formula	case	method	remark	E(solute at its most stable site on either fracture surface) − E(solute on a substitutional site in bulk Mo) [eV]
Bi at the Σ13 (510)[001] symmetric tilt grain boundary in bcc Mo	solute concentration at the boundary of 1 atom/0.76 nm²	DFT (r2SCAN)	not checked against measurements	-4.76